Computed values

Q: What does transition-state theory on PBEsol with r2SCAN+rVV10's prefactor give for one Cr adatom at the A step of Al(111), the step with a square microfacet (remark: the same calculation in r2SCAN+rVV10 missed its lab check on barriers; only a scale, as the barrier is under 3 kT)?
A: The terrace diffusion hop rate per path at 25 °C is 4.8e+11 s⁻¹, the terrace diffusion hop rate per path at 100 °C is 6.5e+11 s⁻¹, the terrace diffusion hop rate per path at 250 °C is 9.1e+11 s⁻¹ and the terrace diffusion hop rate per path at 400 °C is 1.1e+12 s⁻¹.